crystal & symmetry & functional & density of states N(E) averaged over approximately E_F ± 0.2 eV [states/eV per atom] & spin polarisation of the electronic states near the Fermi level [%] & highest spin magnetic moment among all atomic sites [μ_B] \\
\hline
C₃Si₃Sn₂Ti₂ & No. 156 & DFT (PBEsol) & 0.577 & 10.47 & 0.287 \\